Formula  Space group  Case  Theory  Remark  Surface energy σ [J/m2]
AlFe2Tm  P63/mmc, no. 194  (10-12) surface  DFT (r2SCAN)  -  1.8
Al8Fe4Zr  I4/mmm, no. 139  (100) surface  DFT (r2SCAN)  -  1.8
SnCdCu2TeSe3  Cm, no. 8  (001) surface  r2SCAN+rVV10  -  0.4
Bi2K3I6Br3  P21/c, no. 14  (110) surface  r2SCAN+rVV10  -  0.2
Mn3SiC  R-3m, no. 166  (11-20) surface  DFT (r2SCAN)  perhaps lowered by a distortion  1.6
Sn2Zn2SbAs3  C2, no. 5  (110) surface  r2SCAN+rVV10  may be polar  0.8
GaBi7Ag8K8Cl40  P-1, no. 2  (101) surface  DFT (r2SCAN)  -  0.1
OsNiSb6  C2/m, no. 12  (010) surface, spin polarization neglected  DFT (PBEsol)  -  0.9